Simulation summary

Q: What does r²SCAN+rVV10 give for a short-circuited VN(111)/Al0.86Sc0.14N(0001)/VN(111) capacitor with a wurtzite film and V-terminated electrodes (VN in the rock-salt structure constrained to the film's in-plane cell, ordered alloy 8 cationic layers thick with minority cations along zigzag chains, one domain, sharp interfaces, polarization directed away from the electrode next to the first layer) (remark: not checked against measurements)?
A: The polar cation–anion offset (out of plane, cation plane no. 1) is 0.60 Å, the polar cation–anion offset (out of plane, cation plane no. 2) is 0.57 Å, the polar cation–anion offset (out of plane, cation plane no. 3) is 0.58 Å, the polar cation–anion offset (out of plane, cation plane no. 4) is 0.58 Å, the polar cation–anion offset (out of plane, cation plane no. 5) is 0.57 Å and the polar cation–anion offset (out of plane, cation plane no. 6) is 0.58 Å.

Q: What does r²SCAN+rVV10 give for a shorted capacitor of wurtzite Al0.67Sc0.33N (0001) between Ti-ended TiN(111) electrodes (8 cation planes thick, ordered alloy with zigzag chains of the rarer cation, rock-salt TiN strained to fit the film, abrupt single-domain model, polarized from bottom to top, with one added N atom in the bottom electrode, one per 55 Å², neutral cell, planes counted from the interface that the polarization points away from) (remark: not checked against measurements; the electrode is strained by up to 5.6%; an electrode reconstructed; the added atom left the layer that it was put in)?
A: The polar cation–anion offset (out of plane, cation plane no. 1) is 1.08 Å, the polar cation–anion offset (out of plane, cation plane no. 2) is 0.98 Å, the polar cation–anion offset (out of plane, cation plane no. 3) is 0.96 Å, the polar cation–anion offset (out of plane, cation plane no. 4) is 0.96 Å, the polar cation–anion offset (out of plane, cation plane no. 5) is 0.96 Å and the polar cation–anion offset (out of plane, cation plane no. 6) is 0.96 Å.